DFT results

Q: What does r2SCAN + T-matrix give for the Fe_Si defect in 3C-silicon carbide [F-43m] (charge state -1, 5 unpaired electrons) (remark: not checked against measurements; the defect's scattering is probably a little low; a weak resonance can come from the cell's size; leaves out scattering by the defect's spin or reorientation)?
A: The resonant phonon-scattering frequency is 6.2 THz.